Simulation summary

DFT (r2SCAN) gives Ca<sub>3</sub>VN<sub>3</sub> (Cmcm) (absolute temperature 300 K) a median mean free path of heat-carrying phonons of 40 nm, a median group velocity v<sub>g</sub> of the heat carriers of 3.9 km/s and a median τ<sub>ph</sub> (heat carriers) of 7.4 ps. DFT (r2SCAN) gives PtS (P42/m) (at 300 K) a median mean free path of heat-carrying phonons of 150 nm, a median group velocity v<sub>g</sub> of the heat carriers of 2.1 km/s and a median τ<sub>ph</sub> (heat carriers) of 89 ps. r²SCAN+rVV10 predicts that CdIn2Se4 (P-42m) (at 300 K) has a median mean free path of heat-carrying phonons of 47 nm, a median group velocity v<sub>g</sub> of the heat carriers of 1.6 km/s and a median τ<sub>ph</sub> (heat carriers) of 26 ps. r²SCAN+rVV10 predicts that Ba<sub>6</sub>Te<sub>2</sub>Se<sub>3</sub>S (C2/m) (absolute temperature 600 K) has a median mean free path of heat-carrying phonons of 17 nm, a median group velocity v<sub>g</sub> of the heat carriers of 1.7 km/s and a median τ<sub>ph</sub> (heat carriers) of 8.2 ps. DFT (r2SCAN) predicts that dzharkenite (iron diselenide) (absolute temperature 300 K) has a median mean free path of heat-carrying phonons of 36 nm, a median group velocity v<sub>g</sub> of the heat carriers of 3.0 km/s and a median τ<sub>ph</sub> (heat carriers) of 12 ps. r²SCAN+U gives chromium tantalate (I4<sub>1</sub>md) (absolute temperature 300 K) a median mean free path of heat-carrying phonons of 83 nm, a median group velocity v<sub>g</sub> of the heat carriers of 3.2 km/s and a median τ<sub>ph</sub> (heat carriers) of 22 ps. DFT (r2SCAN) predicts that LaY<sub>3</sub>Sc<sub>4</sub>O<sub>12</sub> (Pm) (absolute temperature 600 K) has a median mean free path of heat-carrying phonons of 13 nm, a median group velocity v<sub>g</sub> of the heat carriers of 3.5 km/s and a median τ<sub>ph</sub> (heat carriers) of 2.5 ps. DFT (r2SCAN) gives β-Na<sub>2</sub>CuP<sub>2</sub>O<sub>7</sub> (absolute temperature 300 K) a median mean free path of heat-carrying phonons of 14 nm, a median group velocity v<sub>g</sub> of the heat carriers of 2.5 km/s and a median τ<sub>ph</sub> (heat carriers) of 5.0 ps. r²SCAN+rVV10 predicts that ordered Sc<sub>2</sub>Te<sub>2.5</sub>Se<sub>0.5</sub> (C2/m) (absolute temperature 300 K) has a median mean free path of heat-carrying phonons of 27 nm, a median group velocity v<sub>g</sub> of the heat carriers of 1.7 km/s and a median τ<sub>ph</sub> (heat carriers) of 16 ps. DFT (r2SCAN) gives Mn2Os(CN)6 (P-31m) (at 300 K) a median mean free path of heat-carrying phonons of 31 nm, a median group velocity v<sub>g</sub> of the heat carriers of 2.8 km/s and a median τ<sub>ph</sub> (heat carriers) of 9.4 ps. r²SCAN+U predicts that Li2FeSiO4 (Pmn21) (at 600 K) has a median mean free path of heat-carrying phonons of 23 nm, a median group velocity v<sub>g</sub> of the heat carriers of 3.3 km/s and a median τ<sub>ph</sub> (heat carriers) of 5.6 ps. DFT (r2SCAN) predicts that double perovskite LiLa<sub>2</sub>TaO<sub>6</sub> (absolute temperature 300 K) has a median mean free path of heat-carrying phonons of 20 nm, a median group velocity v<sub>g</sub> of the heat carriers of 2.4 km/s and a median τ<sub>ph</sub> (heat carriers) of 5.5 ps. DFT (r2SCAN) gives ordered Sr<sub>0.5</sub>Ca<sub>0.5</sub>Al<sub>2</sub>O<sub>4</sub> (Imm2) (absolute temperature 600 K) a median mean free path of heat-carrying phonons of 1.7 nm, a median group velocity v<sub>g</sub> of the heat carriers of 2.7 km/s and a median τ<sub>ph</sub> (heat carriers) of 0.82 ps. DFT (r2SCAN) gives KYO2 (R-3m) (at 300 K) a median mean free path of heat-carrying phonons of 19 nm, a median group velocity v<sub>g</sub> of the heat carriers of 3.3 km/s and a median τ<sub>ph</sub> (heat carriers) of 6.2 ps. r²SCAN+rVV10 predicts that BSF (P2<sub>1</sub>/m) (absolute temperature 300 K) has a median mean free path of heat-carrying phonons of 11 nm, a median group velocity v<sub>g</sub> of the heat carriers of 3.9 km/s and a median τ<sub>ph</sub> (heat carriers) of 2.6 ps. r²SCAN+U predicts that Ga<sub>2</sub>AlVO<sub>6</sub> (C2/c) (absolute temperature 600 K) has a median mean free path of heat-carrying phonons of 64 nm, a median group velocity v<sub>g</sub> of the heat carriers of 4.0 km/s and a median τ<sub>ph</sub> (heat carriers) of 13 ps. r²SCAN+U predicts that trirutile Ta<sub>2</sub>VO<sub>6</sub> (absolute temperature 600 K) has a median mean free path of heat-carrying phonons of 10 nm, a median group velocity v<sub>g</sub> of the heat carriers of 2.9 km/s and a median τ<sub>ph</sub> (heat carriers) of 3.5 ps. DFT (r2SCAN) predicts that Ag<sub>2</sub>HfF<sub>6</sub> (P-62m) (absolute temperature 300 K) has a median mean free path of heat-carrying phonons of 2.4 nm, a median group velocity v<sub>g</sub> of the heat carriers of 2.0 km/s and a median τ<sub>ph</sub> (heat carriers) of 1.1 ps. DFT (r2SCAN) predicts that gamma-lithium beryllium silicate (absolute temperature 600 K) has a median mean free path of heat-carrying phonons of 29 nm, a median group velocity v<sub>g</sub> of the heat carriers of 5.0 km/s and a median τ<sub>ph</sub> (heat carriers) of 4.8 ps. DFT (r2SCAN) gives Ba<sub>3</sub>Ge<sub>6</sub>O<sub>12</sub>N<sub>2</sub> (P-3) (absolute temperature 600 K) a median mean free path of heat-carrying phonons of 5.7 nm, a median group velocity v<sub>g</sub> of the heat carriers of 2.2 km/s and a median τ<sub>ph</sub> (heat carriers) of 2.4 ps. DFT (r2SCAN) predicts that SrZnAsO (P-3m1) (absolute temperature 600 K) has a median mean free path of heat-carrying phonons of 30 nm, a median group velocity v<sub>g</sub> of the heat carriers of 2.5 km/s and a median τ<sub>ph</sub> (heat carriers) of 10 ps. DFT (r2SCAN) gives Al<sub>2</sub>Ge<sub>2</sub>O<sub>7</sub> (C2/c) (absolute temperature 300 K) a median mean free path of heat-carrying phonons of 110 nm, a median group velocity v<sub>g</sub> of the heat carriers of 3.6 km/s and a median τ<sub>ph</sub> (heat carriers) of 29 ps. DFT (r2SCAN) gives ScGeTaO6 (P42nm) (at 600 K) a median mean free path of heat-carrying phonons of 18 nm, a median group velocity v<sub>g</sub> of the heat carriers of 3.3 km/s and a median τ<sub>ph</sub> (heat carriers) of 4.8 ps. r²SCAN+rVV10 predicts that SbAsTe<sub>3</sub> (Pnma) (absolute temperature 300 K) has a median mean free path of heat-carrying phonons of 16 nm, a median group velocity v<sub>g</sub> of the heat carriers of 1.2 km/s and a median τ<sub>ph</sub> (heat carriers) of 11 ps. DFT (r2SCAN) predicts that SrZnOSe (P63mc) (at 300 K) has a median mean free path of heat-carrying phonons of 18 nm, a median group velocity v<sub>g</sub> of the heat carriers of 2.1 km/s and a median τ<sub>ph</sub> (heat carriers) of 8.8 ps. DFT (r2SCAN) predicts that strontium zinc oxide (R-3m) (absolute temperature 600 K) has a median mean free path of heat-carrying phonons of 18 nm, a median group velocity v<sub>g</sub> of the heat carriers of 2.6 km/s and a median τ<sub>ph</sub> (heat carriers) of 6.3 ps. DFT (r2SCAN) gives normal spinel magnesium orthotitanate (absolute temperature 300 K) a median mean free path of heat-carrying phonons of 68 nm, a median group velocity v<sub>g</sub> of the heat carriers of 4.9 km/s and a median τ<sub>ph</sub> (heat carriers) of 14 ps. r²SCAN+U gives CoGeRuO<sub>6</sub> (P-31c) (absolute temperature 300 K) a median mean free path of heat-carrying phonons of 35 nm, a median group velocity v<sub>g</sub> of the heat carriers of 3.5 km/s and a median τ<sub>ph</sub> (heat carriers) of 10 ps. r²SCAN+rVV10 gives TlV3O6(SeO3)2 (P63) (at 600 K) a median mean free path of heat-carrying phonons of 1.4 nm, a median group velocity v<sub>g</sub> of the heat carriers of 1.6 km/s and a median τ<sub>ph</sub> (heat carriers) of 0.84 ps. DFT (r2SCAN) gives Li<sub>4</sub>Be<sub>3</sub>(PO<sub>4</sub>)<sub>3</sub>Cl sodalite (absolute temperature 300 K) a median mean free path of heat-carrying phonons of 120 nm, a median group velocity v<sub>g</sub> of the heat carriers of 4.0 km/s and a median τ<sub>ph</sub> (heat carriers) of 30 ps. DFT (r2SCAN) gives Pr<sub>4</sub>NS<sub>3</sub>Cl<sub>3</sub> (P6<sub>3</sub>mc) (absolute temperature 300 K) a median mean free path of heat-carrying phonons of 2.4 nm, a median group velocity v<sub>g</sub> of the heat carriers of 1.6 km/s and a median τ<sub>ph</sub> (heat carriers) of 1.8 ps. DFT (r2SCAN) predicts that Ba2Mg2CuP3 (P63/mmc) (at 600 K) has a median mean free path of heat-carrying phonons of 4.6 nm, a median group velocity v<sub>g</sub> of the heat carriers of 2.4 km/s and a median τ<sub>ph</sub> (heat carriers) of 3.2 ps.